Simulation summary

| compound | space group | system | functional | result |
|---|---|---|---|---|
| SbSeS$_{5}$ | P1, no. 1 | - | r²SCAN+rVV10 | shear modulus 5 GPa; Young's modulus 12 GPa |
| ZrIrAs | Pnma, no. 62 | - | r²SCAN+rVV10 | shear modulus 93 GPa; Young's modulus 243 GPa |
| TeSeO$_{4}$ | Cc, no. 9 | - | r²SCAN+rVV10 | shear modulus 26 GPa; Young's modulus 65 GPa |
| CaY$_{2}$HfSe$_{6}$ | R3, no. 146 | - | r²SCAN | net moment 0.0 μB/atom |
| La$_{2}$Zn$_{2}$BN$_{3}$ | C2/m, no. 12 | - | r²SCAN | net moment 0.0 μB/atom |
| CuCd4O5 | I4/m | - | r²SCAN+U | net moment 0.0 μB/atom |
| LaYb$_{2}$N$_{3}$ | R$\bar{3}$m, no. 166 | - | r²SCAN | density 9.79 g/cm³; energy above competing phases 48 meV/atom; cohesive energy 5.23 eV/atom; states at Fermi level 0.30 per eV per atom |
| HgZn4Se5 | P21 | (301) surface | r²SCAN+rVV10 | surface energy 0.5 J/m2 |